Simulation summary

When GaAl2P3 in I-4m2 is calculated with HSE06, the calculated smallest direct gap is 2.615 eV.
We ran HSE06 on CdIn2SnO6 in R-3 and found that its calculated smallest direct gap is 2.521 eV.